Calculated properties

Br6GaRb (space group No. 1) by PBEsol (remark: without LO-TO splitting) → highest-frequency Γ mode without LO–TO splitting 277 1/cm